First-principles data

Task: estimate the DFT-PBE result for AlNbO4 [P-4m2, No. 115] (using the ScNbO4 cell parameters).
Answer: second-order elastic constant C11 262.5 GPa, second-order elastic constant C12 201.5 GPa, second-order elastic constant C13 23.64 GPa, second-order elastic constant C33 193.2 GPa and second-order elastic constant C44 -1005 GPa